Relaxed structures from a DFT study of interstitial As in MgZn7Se8 (F-43m)

They can include metastable forms and reference structures, such as a clean host or a free molecule. Learned potentials proposed many of the starting structures, and made any amorphous part.

A periodic cell (AsMg4Se32Zn28, atomic moments summing to 0.6 μB), relaxed in r2SCAN with forces of up to 0.25 eV/Å left:
65
Lattice="0 11.4043 0 -11.4043 0 0 0 0 11.4043" pbc="T T T"
Zn -2.775 2.778 0
Zn -2.878 8.576 0.002
Mg -0.001 11.403 0.005
Zn -8.805 8.781 0.193
Se -4.268 1.428 1.418
Se -9.946 1.492 1.42
Se -7.149 4.27 1.406
Se -1.413 4.268 1.406
Se -10.037 7.115 1.441
Se -4.179 7.145 1.502
Se -1.464 9.953 1.455
Se -7.148 10.12 1.534
Zn -0.019 2.839 2.819
Zn -5.705 2.873 2.812
Zn -8.544 5.699 2.821
Zn -5.722 8.546 2.821
Zn -2.881 11.387 2.847
Zn -8.596 0.094 2.893
Zn -2.815 5.681 2.853
Zn -0.034 8.563 2.859
Se -1.44 1.419 4.242
Se -7.128 1.459 4.215
Se -9.951 4.227 4.189
Se -4.27 4.274 4.243
Se -1.475 7.166 4.226
Se -4.266 9.931 4.231
Se -9.994 10.001 4.249
Se -7.143 7.125 4.262
Zn -8.602 2.761 5.598
Mg -0.065 5.641 5.617
Zn -2.879 2.828 5.665
Zn -5.729 5.657 5.675
Zn -2.867 8.548 5.668
Zn -8.576 8.557 5.662
Mg -5.721 11.377 5.702
Zn -0.033 11.394 5.671
Se -7.162 4.13 6.973
Se -10.119 7.227 7.019
Se -9.999 1.398 7.086
Se -4.251 1.448 7.131
Se -1.484 4.214 7.124
Se -4.263 7.113 7.087
Se -1.464 9.993 7.084
Se -7.184 9.905 7.164
Zn -8.927 5.648 8.308
Zn -2.82 0.052 8.514
Zn -5.712 2.845 8.523
Zn -0.031 2.816 8.503
Zn -2.875 5.656 8.54
Zn -5.626 8.615 8.524
Zn -0.108 8.56 8.531
Zn -8.575 11.396 8.529
As -6.82 6.156 9.101
Se -7.147 1.422 9.944
Se -1.411 1.43 9.921
Se -4.14 4.118 9.949
Se -10.063 4.244 9.944
Se -10.018 9.953 9.889
Se -4.195 10.074 9.949
Se -1.475 7.126 9.961
Se -6.798 7.917 10.664
Zn -5.705 0.022 11.391
Zn -8.547 2.88 11.359
Mg -5.57 5.66 11.383
Zn -0.04 5.704 11.369

A periodic cell (AsMg4Se32Zn28, charge +2, atomic moments summing to 0.6 μB), relaxed in r2SCAN with forces of up to 0.12 eV/Å left:
65
Lattice="0 11.4043 0 -11.4043 0 0 0 0 11.4043" pbc="T T T"
Se -7.522 4.498 1.248
Se -4.008 1.328 1.371
Se -1.321 4.3 1.411
Se -10.002 7.22 1.386
Se -1.431 9.939 1.427
Se -7.086 9.989 1.435
Se -9.915 1.457 1.458
Se -4.194 7.165 1.486
As -4.63 3.545 2.093
Zn -2.655 5.827 2.834
Zn -11.398 8.591 2.837
Zn -5.666 8.562 2.85
Zn -8.627 11.293 2.824
Zn -11.359 2.856 2.859
Zn -6.889 2.932 2.865
Zn -8.717 5.888 2.937
Zn -2.683 11.303 2.971
Se -4.198 9.929 4.248
Se -1.321 1.405 4.297
Se -9.923 4.25 4.269
Se -4.045 4.308 4.336
Se -7.1 7.144 4.265
Se -1.371 7.216 4.286
Se -9.974 9.932 4.302
Se -7.332 1.316 4.392
Mg -11.359 5.726 5.741
Zn -5.75 5.744 5.735
Zn -8.514 8.559 5.734
Zn -2.818 8.55 5.734
Zn -11.35 11.364 5.747
Mg -5.597 11.391 5.724
Zn -2.709 2.734 5.78
Zn -8.632 2.874 5.827
Se -7.093 4.266 7.13
Se -4.253 7.108 7.111
Se -7.113 9.966 7.15
Se -1.396 9.965 7.14
Se -9.976 1.401 7.185
Se -4.198 1.458 7.186
Se -1.446 4.269 7.154
Se -9.894 7.178 7.177
Zn -11.4 2.877 8.512
Zn -5.672 8.564 8.532
Zn -5.666 2.848 8.556
Zn -8.505 5.736 8.552
Zn -2.823 5.719 8.559
Zn -11.37 8.553 8.56
Zn -8.512 11.381 8.565
Zn -2.817 11.37 8.557
Se -1.36 1.416 9.884
Se -4.189 4.218 9.947
Se -10.001 4.319 9.897
Se -7.103 7.175 9.939
Se -9.897 9.936 9.937
Se -7.096 1.444 9.983
Se -1.406 7.141 9.964
Se -4.25 9.98 9.987
Zn -8.686 2.803 11.247
Zn -2.629 2.879 11.275
Mg -5.617 5.735 11.378
Zn -11.362 5.75 11.363
Zn -2.824 8.539 11.389
Zn -8.5 8.571 11.378
Mg -11.349 11.38 11.394
Zn -5.729 11.369 11.36

A periodic cell (AsMg4Se32Zn28, charge +2, atomic moments summing to 0.6 μB), relaxed in r2SCAN with forces of up to 0.11 eV/Å left:
65
Lattice="0 11.4043 0 -11.4043 0 0 0 0 11.4043" pbc="T T T"
Zn -8.535 2.889 0.013
Zn -5.781 0.113 0.123
Zn -2.973 2.956 0.147
Mg -11.307 0.02 0.173
Zn -2.832 8.418 0.187
Se -1.394 4.297 1.412
Se -9.957 7.133 1.399
Se -7.135 9.974 1.425
Se -9.89 1.528 1.51
Se -4.298 1.452 1.502
Se -7.164 4.283 1.461
Se -4.293 7.113 1.527
Se -1.448 9.934 1.54
Zn -8.515 0.028 2.841
Zn -2.841 5.66 2.831
Zn -2.856 0.004 2.888
Zn -11.377 2.904 2.869
Zn -5.738 2.91 2.882
Zn -8.555 5.724 2.863
Zn -11.349 8.513 2.869
Zn -5.743 8.549 2.875
Se -7.193 1.51 4.234
Se -1.41 1.457 4.248
Se -1.422 7.087 4.18
Se -4.264 9.945 4.237
Se -9.892 9.957 4.225
Se -9.937 4.279 4.263
Se -4.288 4.321 4.271
Se -7.134 7.133 4.301
Zn -11.279 0.057 5.535
Zn -2.912 8.401 5.525
Mg -5.78 0.007 5.624
Zn -2.821 2.928 5.613
Zn -8.571 2.88 5.713
Mg -11.394 5.704 5.733
Zn -5.728 5.703 5.719
Zn -8.527 8.555 5.73
Se -1.236 9.773 6.762
Se -4.334 1.572 7.019
Se -9.978 1.407 7.119
Se -7.119 4.266 7.145
Se -4.245 7.114 7.12
Se -1.471 4.233 7.175
Se -9.913 7.155 7.178
Se -7.153 9.982 7.178
Zn -2.849 11.314 7.508
Zn -5.735 8.498 8.45
Zn -11.346 2.885 8.484
Zn -8.558 0.009 8.577
Zn -5.744 2.884 8.631
Zn -8.526 5.695 8.562
Zn -2.845 5.691 8.576
Zn -11.349 8.498 8.585
As -2.06 10.661 9.732
Se -7.15 7.206 9.936
Se -7.138 1.436 9.994
Se -9.976 4.272 9.973
Se -4.25 4.256 9.956
Se -1.445 7.146 9.988
Se -9.979 9.988 9.953
Se -1.452 1.574 10.133
Se -4.347 9.954 10.158
Zn -11.382 5.721 11.391
Mg -5.725 5.722 11.394
Zn -8.57 8.574 11.39

A periodic cell (AsMg4Se32Zn28, charge +1), relaxed in r2SCAN with forces of up to 0.19 eV/Å left:
65
Lattice="0 11.4043 0 -11.4043 0 0 0 0 11.4043" pbc="T T T"
Zn -0.062 5.737 0.032
Zn -2.933 8.525 0.024
Mg -0.011 11.337 0.024
Zn -8.744 2.881 0.106
Zn -2.653 2.744 0.176
Se -4.293 1.424 1.415
Se -9.989 7.139 1.418
Se -4.354 7.098 1.394
Se -7.134 9.991 1.387
Se -10.02 1.41 1.509
Se -7.202 4.217 1.452
Se -1.381 4.3 1.525
Se -1.518 9.909 1.453
Zn -5.74 2.842 2.837
Zn -8.56 5.72 2.822
Zn -2.948 5.706 2.822
Zn -5.721 8.527 2.814
Zn -0.044 8.528 2.836
Zn -8.573 11.368 2.838
Zn -2.893 11.364 2.842
Zn -11.39 2.855 2.883
Se -7.19 1.441 4.228
Se -1.412 1.39 4.199
Se -9.961 4.272 4.212
Se -1.532 7.146 4.2
Se -4.291 9.921 4.225
Se -10.006 9.959 4.241
Se -4.324 4.251 4.281
Se -7.147 7.124 4.27
Zn -8.726 2.722 5.589
Zn -2.747 2.877 5.565
Mg -0.027 5.731 5.647
Zn -5.74 5.68 5.697
Zn -2.915 8.511 5.673
Zn -8.579 8.561 5.667
Mg -5.743 11.394 5.683
Zn -0.057 11.354 5.657
Se -3.954 1.257 6.971
Se -7.522 4.384 6.978
Se -10.077 1.386 7.096
Se -1.446 4.249 7.117
Se -4.312 7.08 7.138
Se -10.037 7.239 7.108
Se -7.181 9.938 7.139
Se -1.424 9.894 7.08
Zn -8.669 11.332 8.447
Zn -4.53 2.852 8.502
Zn -2.702 5.822 8.509
Zn -5.739 8.537 8.54
Zn -0.042 2.844 8.555
Zn -8.791 5.826 8.588
Zn -0.003 8.589 8.562
Zn -2.744 11.256 8.581
As -6.644 3.531 9.099
Se -7.208 7.151 9.9
Se -7.398 1.372 10.034
Se -1.434 1.397 9.952
Se -10.097 4.294 10.001
Se -1.399 7.222 10.002
Se -9.941 9.93 9.952
Se -4.311 9.973 9.952
Se -3.766 4.391 10.178
Mg -5.769 5.574 11.271
Zn -5.687 0.007 11.384
Zn -8.553 8.53 11.402

A periodic cell (AsMg4Se32Zn28, charge +1), relaxed in r2SCAN with forces of up to 0.17 eV/Å left:
65
Lattice="0 11.4043 0 -11.4043 0 0 0 0 11.4043" pbc="T T T"
Zn -8.499 2.825 0.031
Zn -2.839 2.818 0
Zn -2.851 8.558 0.026
Mg -11.37 11.398 0.001
Zn -5.678 11.374 0.013
Se -1.347 4.231 1.35
Se -10.008 7.147 1.333
Se -4.264 1.422 1.436
Se -7.069 9.946 1.438
Se -1.449 9.954 1.445
Se -9.897 1.436 1.457
Se -7.126 4.252 1.489
Se -4.209 7.131 1.469
Zn -8.726 5.623 2.719
Zn -2.642 5.733 2.732
Zn -11.394 2.798 2.816
Zn -11.344 8.596 2.803
Zn -8.497 11.387 2.827
Zn -2.853 11.374 2.84
Zn -5.684 2.836 2.866
Zn -5.67 8.482 2.908
Se -7.562 7.3 4.091
Se -1.411 1.394 4.246
Se -3.928 4.145 4.176
Se -9.973 4.189 4.231
Se -1.339 7.193 4.206
Se -10.007 10.066 4.25
Se -7.137 1.463 4.255
Se -4.213 9.926 4.263
As -4.706 6.318 5.065
Zn 0.001 0.033 5.689
Zn -8.665 2.725 5.676
Mg -11.363 5.705 5.697
Zn -6.797 5.652 5.739
Zn -2.649 8.666 5.667
Mg -5.673 11.401 5.702
Zn -2.698 2.748 5.811
Zn -8.722 8.675 5.764
Se -7.133 9.914 7.142
Se -9.984 1.348 7.165
Se -4.22 1.451 7.174
Se -1.356 4.215 7.19
Se -9.971 7.171 7.208
Se -3.941 7.213 7.24
Se -1.351 10.05 7.164
Se -7.399 4.088 7.311
Zn -5.687 8.53 8.545
Zn -11.353 2.802 8.597
Zn -5.657 2.813 8.582
Zn -11.4 8.584 8.596
Zn -8.502 11.372 8.574
Zn -2.839 11.394 8.585
Zn -2.706 5.595 8.651
Zn -8.665 5.724 8.672
Se -4.223 4.224 9.945
Se -7.13 7.14 9.928
Se -7.091 1.403 9.997
Se -1.445 1.439 9.959
Se -9.98 4.232 10.048
Se -1.408 7.151 10.005
Se -9.901 9.943 9.958
Se -4.265 9.952 9.971
Zn -11.402 5.705 11.367
Mg -5.673 5.694 11.403
Zn -8.501 8.562 11.398

A periodic cell (AsMg4Se32Zn28, atomic moments summing to 0.6 μB), relaxed in r2SCAN with forces of up to 0.19 eV/Å left:
65
Lattice="0 11.4043 0 -11.4043 0 0 0 0 11.4043" pbc="T T T"
Mg -0.005 0.015 0.019
Zn -2.84 2.832 0.028
Zn -8.573 2.866 0.025
Zn -2.792 8.527 0.026
Zn -8.524 8.555 0.033
Zn -5.673 11.385 0.063
Se -4.236 1.409 1.446
Se -7.128 4.239 1.375
Se -1.398 4.272 1.414
Se -9.973 7.119 1.398
Se -9.938 1.456 1.469
Se -4.188 7.146 1.457
Se -1.432 9.938 1.457
Se -7.105 9.968 1.454
Zn -8.584 5.594 2.73
Zn -5.664 2.899 2.78
Zn -11.387 8.541 2.82
Zn -5.671 8.512 2.849
Zn -8.532 0.007 2.874
Zn -0.017 2.825 2.861
Zn -2.812 5.681 2.859
Zn -2.813 11.376 2.853
Se -7.141 1.573 4.142
Se -7.093 6.927 4.082
Se -9.96 4.238 4.212
Se -1.435 7.167 4.228
Se -9.975 9.94 4.231
Se -4.218 9.934 4.236
Se -1.403 1.386 4.284
Se -4.224 4.239 4.255
Zn -8.516 8.36 5.484
Mg -5.668 0.121 5.616
Zn -2.816 2.822 5.701
Zn -8.583 2.85 5.694
Zn -5.668 5.644 5.667
Mg -11.367 5.728 5.69
Zn -2.84 8.513 5.719
Zn -11.362 11.387 5.727
As -6.506 9.1 6.737
Se -7.905 10.941 6.814
Se -7.113 4.259 7.116
Se -1.452 4.277 7.121
Se -4.167 6.986 7.125
Se -9.884 7.179 7.143
Se -1.409 9.966 7.124
Se -4.214 1.456 7.176
Se -10.139 1.595 7.161
Zn -8.524 5.691 8.54
Zn -11.361 8.569 8.527
Zn -5.673 2.866 8.551
Zn -0.097 2.962 8.603
Zn -2.776 5.655 8.586
Zn -2.819 11.388 8.553
Zn -5.5 8.448 8.756
Zn -8.728 0.297 8.87
Se -1.46 1.464 9.958
Se -4.201 4.233 9.957
Se -9.967 4.296 9.98
Se -1.38 7.145 9.959
Se -7.151 7.152 9.972
Se -9.944 9.947 9.991
Se -7.057 1.497 10.081
Se -4.197 9.999 10.053
Zn -11.396 5.714 11.392
Mg -5.651 5.713 11.393

A periodic cell (AsMg4Se32Zn28, atomic moments summing to 0.6 μB), relaxed in r2SCAN with forces of up to 0.17 eV/Å left:
65
Lattice="0 11.4043 0 -11.4043 0 0 0 0 11.4043" pbc="T T T"
Zn -8.581 2.823 0.009
Zn -2.898 2.89 0.023
Zn 0 5.674 0.026
Zn -8.484 8.507 0.051
Se -9.977 1.43 1.441
Se -4.298 1.424 1.402
Se -7.189 4.229 1.448
Se -1.434 4.26 1.407
Se -9.98 7.122 1.421
Se -4.255 7.146 1.421
Se -1.475 9.945 1.422
Se -7.143 9.997 1.403
Zn -5.81 8.488 2.746
Zn -5.742 2.82 2.826
Zn -0.011 2.844 2.814
Zn -2.892 5.641 2.786
Zn -8.587 5.676 2.839
Zn -0.024 8.566 2.819
Zn -8.584 11.394 2.845
Zn -2.9 11.378 2.825
Se -1.414 7.026 4.129
Se -4.396 9.901 4.069
Se -7.17 1.434 4.228
Se -1.439 1.456 4.233
Se -9.947 4.206 4.215
Se -4.309 4.26 4.235
Se -7.167 7.107 4.25
Se -10.016 9.974 4.277
Zn -2.934 8.176 5.536
Mg -5.645 0 5.676
Zn -11.326 0.108 5.677
Zn -8.513 2.869 5.666
Zn -2.889 2.852 5.689
Mg -11.395 5.642 5.69
Zn -5.749 5.661 5.657
Zn -8.55 8.57 5.683
As -2.434 10.321 6.254
Se -9.9 1.515 7.126
Se -7.163 4.306 7.11
Se -4.344 7.028 7.122
Se -9.907 7.106 7.12
Se -7.141 9.947 7.125
Se -4.364 1.606 7.194
Se -1.475 4.226 7.151
Se -0.684 10.35 7.851
Zn -2.873 5.661 8.547
Zn -5.714 8.542 8.524
Zn -8.53 11.39 8.538
Zn -2.951 0.132 8.575
Zn -5.792 2.944 8.593
Zn -0.013 2.851 8.567
Zn -8.562 5.671 8.565
Zn -11.195 8.318 8.734
Se -7.16 7.145 9.922
Se -4.281 9.977 9.936
Se -7.144 1.433 9.98
Se -1.511 1.547 9.993
Se -9.987 4.271 9.989
Se -4.273 4.268 9.962
Se -1.439 7.069 9.996
Se -9.808 9.919 10.043
Mg -0.019 11.392 11.334
Mg -5.737 5.698 11.403
Zn -2.866 8.55 11.375
Zn -5.71 11.397 11.374

A periodic cell (AsMg4Se32Zn28, charge +2, atomic moments summing to 0.6 μB), relaxed in r2SCAN:
65
Lattice="0 11.4043 0 -11.4043 0 0 0 0 11.4043" pbc="T T T"
Zn -5.684 0.021 0.026
Zn -2.89 2.892 0.009
Zn -11.367 5.706 0.031
Mg -5.721 5.7 0.001
Zn -8.553 8.558 0.005
As -0.588 0.822 0.853
Se -4.256 1.436 1.43
Se -1.38 4.268 1.419
Se -9.925 7.116 1.425
Se -7.077 9.956 1.414
Se -7.158 4.228 1.462
Se -4.233 7.121 1.497
Se -1.436 9.914 1.483
Se -9.789 1.487 1.618
Zn -2.895 0.055 2.93
Zn -5.674 2.874 2.859
Zn -8.509 5.701 2.871
Zn -2.797 5.675 2.868
Zn -11.253 8.506 2.899
Zn -5.669 8.558 2.874
Zn -8.436 11.28 2.945
Zn -11.367 2.927 2.965
Se -7.141 1.479 4.228
Se -1.428 7.201 4.216
Se -1.388 1.428 4.32
Se -9.892 4.288 4.291
Se -4.242 4.291 4.269
Se -7.07 7.123 4.269
Se -4.207 9.932 4.276
Se -9.936 9.961 4.335
Zn -11.361 0.017 5.741
Zn -8.51 2.866 5.717
Zn -2.818 2.893 5.697
Zn -5.667 5.701 5.707
Mg -0.009 5.715 5.686
Zn -8.456 8.533 5.716
Zn -2.816 8.534 5.727
Mg -5.735 11.384 5.67
Se -9.93 1.437 7.129
Se -4.322 1.535 7.06
Se -7.083 4.282 7.13
Se -9.833 7.073 7.099
Se -4.238 7.132 7.13
Se -1.438 4.266 7.171
Se -7.135 9.948 7.196
Se -1.357 9.962 7.191
Zn -3.024 0.025 8.311
Zn -11.329 2.884 8.504
Zn -2.821 5.728 8.548
Zn -11.146 8.444 8.478
Zn -5.681 8.523 8.537
Zn -8.547 0.007 8.565
Zn -5.697 2.884 8.583
Zn -8.485 5.666 8.582
Se -1.592 1.497 9.742
Se -4.221 4.289 9.942
Se -7.094 1.415 9.98
Se -9.966 4.275 9.989
Se -7.147 7.187 9.951
Se -1.347 7.186 9.97
Se -9.957 9.976 9.97
Se -4.208 9.996 9.969
Mg -1.058 10.329 10.176
Zn -8.508 2.863 11.355
Zn -2.969 8.391 11.367

A periodic cell (AsMg8Se64Zn56, charge -1), relaxed in r2SCAN:
129
Lattice="-11.4043 0 11.4043 0 11.4043 11.4043 -11.4043 11.4043 0" pbc="T T T"
Zn -2.837 2.836 0.004
Zn -8.521 8.525 0.01
Mg -11.329 11.376 0.05
Zn -2.848 5.697 2.849
Zn -11.366 8.629 2.81
Zn -5.706 8.528 2.864
Zn -8.52 11.399 2.882
Zn -11.397 14.256 2.858
Se -4.28 4.268 4.271
Se -7.149 7.113 4.286
Se -9.962 9.998 4.279
Se -12.84 12.83 4.27
Zn -2.856 2.849 5.704
Zn -5.714 5.692 5.699
Zn -8.635 8.495 5.722
Zn -2.843 8.538 5.717
Zn -11.416 11.399 5.699
Mg -5.708 11.363 5.709
Mg -11.401 17.102 5.709
Se -10.095 7.062 7.047
Se -7.142 4.275 7.131
Se -4.286 7.118 7.13
Se -7.209 9.911 7.142
Se -12.85 9.975 7.112
Se -9.985 12.837 7.113
Se -15.658 12.867 7.162
Se -12.874 15.651 7.165
Zn -8.63 5.734 8.48
Zn -17.056 8.532 8.544
Zn -11.416 8.51 8.508
Zn -5.733 8.547 8.538
Zn -14.253 11.403 8.548
Zn -8.574 11.395 8.537
Zn -5.706 2.863 8.563
Zn -2.863 5.706 8.567
Zn -19.886 11.368 8.585
Zn -2.818 11.36 8.599
Zn -11.408 14.255 8.55
Zn -11.379 19.934 8.575
Zn -11.132 2.679 8.851
Se -7.21 7.157 9.896
Se -9.978 9.932 9.908
Se -4.324 10.008 9.937
Se -12.87 12.87 9.943
Se -12.842 7.116 9.971
Se -15.666 9.972 9.983
Se -18.497 12.818 10.009
Se -7.159 12.848 9.953
Se -15.658 15.655 9.963
Se -9.98 15.687 9.965
Se -12.823 18.532 9.978
Se -9.845 4.302 10.097
Zn -2.825 8.663 11.304
Zn -11.408 5.708 11.39
Mg -5.749 5.719 11.396
Zn -14.243 8.54 11.396
Zn -8.572 8.559 11.37
Zn -17.075 11.381 11.421
Mg -11.41 11.399 11.39
Zn -5.728 11.433 11.383
Zn -14.251 14.27 11.425
Zn -8.578 14.259 11.406
Zn -11.404 17.094 11.414
Mg -5.703 17.084 11.41
Zn -19.881 14.248 11.476
Se -15.73 18.786 12.654
Se -12.824 4.269 12.83
Se -9.995 7.143 12.815
Se -18.518 9.962 12.843
Se -7.188 10.033 12.788
Se -15.64 12.781 12.833
Se -4.294 12.833 12.824
Se -12.853 15.715 12.836
Se -9.97 18.533 12.825
Se -12.864 21.386 12.84
Se -15.649 7.149 12.863
Se -12.86 9.934 12.855
Se -21.312 12.862 12.898
Se -9.998 12.894 12.858
Se -7.189 15.648 12.875
Se -18.56 15.651 12.893
Zn -14.327 17.346 14.033
Zn -8.557 5.731 14.245
Zn -11.403 8.556 14.25
Zn -5.753 8.618 14.212
Zn -8.589 11.447 14.236
Zn -2.867 11.403 14.245
Zn -14.237 11.367 14.28
Zn -17.046 14.196 14.273
Zn -11.458 14.285 14.3
Zn -5.72 14.254 14.251
Zn -8.599 17.092 14.285
As -16.088 16.165 15.165
Se -12.86 18.707 15.515
Se -7.186 12.876 15.65
Se -21.343 15.654 15.648
Se -18.663 18.692 15.64
Se -15.676 21.369 15.629
Se -12.857 7.154 15.65
Se -15.646 9.914 15.66
Se -9.982 9.992 15.663
Se -12.754 12.704 15.714
Se -18.542 12.847 15.668
Se -10.006 15.659 15.69
Se -14.343 15.944 16.712
Mg -11.784 16.946 17.023
Zn -17.211 17.221 16.998
Zn -8.608 8.621 17.13
Zn -11.347 11.346 17.146
Mg -5.716 11.412 17.099
Zn -19.936 14.27 17.105
Zn -8.586 14.27 17.115
Zn -14.279 19.944 17.074
Zn -13.85 13.872 17.569
Se -18.508 15.701 18.509
Se -15.684 18.522 18.536
Se -12.809 9.944 18.559
Se -15.667 12.752 18.65
Se -9.907 12.766 18.579
Se -21.343 18.558 18.571
Se -18.536 21.334 18.577
Se -12.535 15.497 19.005
Zn -17.101 14.274 19.946
Zn -14.227 17.021 19.917
Zn -19.931 17.096 19.952
Se -18.539 18.554 21.348
Se -12.831 12.777 21.44
Se -15.647 15.623 21.36
Se -21.314 21.326 21.365

A periodic cell (AsMg8Se64Zn56, charge +1), relaxed in r2SCAN:
129
Lattice="-11.4043 0 11.4043 0 11.4043 11.4043 -11.4043 11.4043 0" pbc="T T T"
Zn -1.147 2.865 2.85
Zn -8.567 5.714 2.858
Zn -3.066 5.867 2.926
Zn -5.74 8.596 2.884
Zn -8.415 11.295 2.984
Se -4.348 4.292 4.312
Se -7.154 7.145 4.29
Se -9.984 9.969 4.294
Se -13.112 12.679 4.435
Zn -8.567 2.863 5.708
Mg -11.404 5.701 5.704
Zn -5.75 5.735 5.741
Zn -14.241 8.539 5.713
Zn -8.561 8.548 5.74
Zn -2.832 8.548 5.725
Zn -11.382 11.385 5.725
Mg -5.635 11.363 5.745
Zn -2.983 2.888 5.812
Zn -8.422 14.133 5.812
Se -7.155 4.289 7.147
Se -4.275 7.136 7.132
Se -12.829 9.972 7.136
Se -9.986 12.818 7.141
Se -12.858 15.649 7.136
Se -9.96 7.159 7.175
Se -7.156 9.941 7.168
Se -15.693 12.833 7.208
Zn -5.686 2.889 8.54
Zn -2.829 5.732 8.536
Zn -5.734 14.226 8.515
Zn -11.402 2.858 8.553
Zn -14.238 5.711 8.55
Zn -8.568 5.724 8.569
Zn -11.415 8.544 8.567
Zn -17.112 8.556 8.555
Zn -5.702 8.553 8.558
Zn -14.244 11.4 8.567
Zn -8.558 11.375 8.561
Zn -2.83 11.393 8.568
Zn -11.417 14.27 8.561
Zn -8.576 17.122 8.556
Se -7.155 7.163 9.947
Se -9.955 9.933 9.947
Se -18.456 12.799 9.908
Se -12.855 12.864 9.943
Se -15.607 15.66 9.918
Se -9.968 4.261 9.99
Se -12.816 7.112 9.997
Se -15.668 9.966 9.974
Se -4.273 9.977 9.972
Se -7.151 12.82 9.964
Se -9.988 15.685 9.973
Se -12.81 18.547 9.964
Zn -3.046 14.199 11.264
Zn -19.752 14.315 11.264
Mg -5.62 5.746 11.361
Zn -8.561 8.547 11.39
Zn -14.242 8.557 11.4
Zn -2.828 8.573 11.377
Zn -17.071 11.406 11.402
Mg -11.403 11.401 11.405
Zn -5.742 11.375 11.375
Mg -22.792 11.454 11.442
Zn -14.241 14.268 11.395
Zn -8.567 14.254 11.399
Zn -11.408 17.117 11.402
Mg -5.732 17.111 11.394
Zn -8.575 19.963 11.397
Zn -11.4 5.66 11.453
Se -13.319 4.495 12.641
Se -9.968 7.123 12.846
Se -15.75 7.256 12.838
Se -18.522 9.972 12.81
Se -7.148 9.966 12.822
Se -20.981 12.759 12.781
Se -15.653 12.828 12.824
Se -4.343 12.803 12.82
Se -18.45 15.683 12.831
Se -12.824 15.689 12.825
Se -9.988 18.543 12.831
Se -12.857 9.941 12.864
Se -9.955 12.863 12.859
Se -7.184 15.654 12.861
Se -15.606 18.594 12.851
Se -12.857 21.379 12.863
As -10.427 3.498 13.582
Zn -8.351 5.847 14.196
Zn -5.683 8.569 14.223
Zn -2.981 11.303 14.221
Zn -8.566 11.405 14.248
Zn -14.24 17.121 14.248
Zn -11.415 19.959 14.249
Zn -11.404 8.562 14.255
Zn -14.242 11.403 14.259
Zn -17.051 14.266 14.251
Zn -11.404 14.263 14.252
Zn -5.749 14.258 14.26
Se -12.867 7.145 15.641
Se -9.953 15.653 15.649
Se -12.853 18.571 15.649
Se -15.616 9.929 15.656
Se -9.987 9.977 15.681
Se -18.466 12.837 15.681
Se -12.824 12.832 15.681
Se -7.186 12.859 15.657
Se -21.006 15.724 15.731
Se -15.651 15.689 15.686
Se -18.458 18.603 15.716
Se -15.686 21.303 15.679
Mg -11.396 5.666 17.057
Zn -8.567 8.569 17.111
Zn -11.406 11.412 17.107
Mg -5.728 11.399 17.11
Zn -14.241 14.255 17.112
Zn -17.072 17.109 17.111
Se -12.817 9.979 18.539
Se -9.988 12.834 18.538
Se -18.524 15.703 18.543
Se -21.369 18.546 18.532
Se -15.669 18.537 18.547
Se -15.615 12.855 18.583
Se -12.854 15.647 18.572
Se -18.582 21.343 18.574
Zn -11.386 8.564 19.948
Zn -8.566 11.405 19.946
Se -15.736 15.671 21.257
Se -18.592 18.578 21.341
Se -12.862 12.878 21.378
Se -21.365 21.381 21.365
